* Ge2PBr, two-dimensional crystal, +1.2% uniaxial strain along a shortest lattice vector: DFT-LDA ionization potential 5.77 eV